Calculated properties

compound, symmetry, system, functional, remark, result, experiment
tetragonal Ru7Cu, P4/mmm, -, LDA, -, electronic DOS in a window of about ±0.2 eV centered on the Fermi energy 1.725 states/eV per atom, -
CaCeRu2O6, R32, at 2 GPa, r2SCAN, -, electronic DOS in a window of about ±0.2 eV centered on the Fermi energy 0.457 states/eV per atom; spin polarisation near the Fermi level -99.76 %; highest spin moment of any atom 0.924 μ_B, -
cubic Sr2SmIn, Fm-3m, -, WC, -, electronic DOS in a window of about ±0.2 eV centered on the Fermi energy 3.437 states/eV per atom; avg. Fermi velocity vF 0.691 10⁵ m/s; spin polarisation near the Fermi level 82.72 %; highest spin moment of any atom 5.942 μ_B, -
cubic MnZn3, Pm-3m, -, LDA+SOC, not the ground state, electronic DOS in a window of about ±0.2 eV centered on the Fermi energy 0.541 states/eV per atom; avg. Fermi velocity vF 4.071 10⁵ m/s; highest spin moment of any atom 2.297 μ_B, "MnZn3 (α): ordered moment 2.5 μB (for Mn, neutron diffraction)"
tetragonal Pt5TlPb, P4/mmm, -, BLYP, -, electronic DOS in a window of about ±0.2 eV centered on the Fermi energy 0.438 states/eV per atom, -
Ta3CN2, Amm2, +2.4% uniaxial strain along [100], PBE, "doubtful: the average over energy may be far from the value at the Fermi level itself, and can even change the other way", electronic DOS in a window of about ±0.2 eV centered on the Fermi energy 0.229 states/eV per atom, -
monoclinic Ta2MoVC4, C2/m, +1% biaxial strain in the (001) plane, PBE, -, electronic DOS in a window of about ±0.2 eV centered on the Fermi energy 0.392 states/eV per atom; strain energy Es 4.339 meV/atom; average in-plane stress (σxx + σyy)/2 (tensile > 0) 6.427 GPa, -
monoclinic IrNi3Si4, Pm, +2% biaxial strain in the (100) plane, PBE, -, electronic DOS in a window of about ±0.2 eV centered on the Fermi energy 0.287 states/eV per atom; average in-plane stress (σxx + σyy)/2 (tensile > 0) 4.880 GPa, -
hexagonal Pt2Ge, P6_3/mmc, -, PBEsol, -, electronic DOS in a window of about ±0.2 eV centered on the Fermi energy 0.687 states/eV per atom, -
Hf3TiN4, Pmm2, -, r2SCAN, doubtful, electronic DOS in a window of about ±0.2 eV centered on the Fermi energy 0.277 states/eV per atom, -
rhombohedral In2Ga3PSb4, R3m, -, BLYP, -, electronic DOS in a window of about ±0.2 eV centered on the Fermi energy 0.092 states/eV per atom, -
hexagonal AgCu2Sn, P-6m2, -0.8% biaxial strain in the (0001) plane, PBEsol, -, electronic DOS in a window of about ±0.2 eV centered on the Fermi energy 0.416 states/eV per atom; avg. Fermi velocity vF 9.537 10⁵ m/s; strain energy Es 1.238 meV/atom; average in-plane stress (σxx + σyy)/2 (tensile > 0) -1.297 GPa, -
monoclinic Ta2TiVC4, P2/m, +3% biaxial strain in the (001) plane, LDA (VWN), -, electronic DOS in a window of about ±0.2 eV centered on the Fermi energy 0.423 states/eV per atom, -
tetragonal lutetium nickel borocarbide (LuNi2B2C), I4/mmm, +0.75% uniaxial strain along [110], PBEsol, -, "electronic DOS in a window of about ±0.2 eV centered on the Fermi energy 0.485 states/eV per atom; strain energy Es 0.555 meV/atom; uniaxial stress (+ tensile, − compressive) 2.275 GPa", -
LuLaPCl, R3m, -, PBEsol, -, electronic DOS in a window of about ±0.2 eV centered on the Fermi energy 0.402 states/eV per atom; avg. Fermi velocity vF 4.950 10⁵ m/s, -
perovskite Ti3AlC, -, -, PBEsol, -, "electronic DOS in a window of about ±0.2 eV centered on the Fermi energy 0.575 states/eV per atom; directionally averaged bare plasma frequency 3.107 eV; bulk resistivity × MFP, directional mean 15.90 10⁻¹⁶ Ω m²", -